| compound | space group | functional | remark | result |
|---|---|---|---|---|
| ZrZn | Pnma | HSE12s | - | density of states within about 0.2 eV of the Fermi level 0.442 states/eV per atom |
| orthorhombic CdGeO4Zn | Imma, #74 | revM11 | - | calculated smallest direct gap 7.995 eV |
| In2SnS | I-42d | SOGGA | without LO-TO splitting | top optical phonon 233 cm-1 |
| orthorhombic Au2BiNa4P | Amm2, #38 | DFT-PBEsol | - | elastic Debye temperature 174.9 K |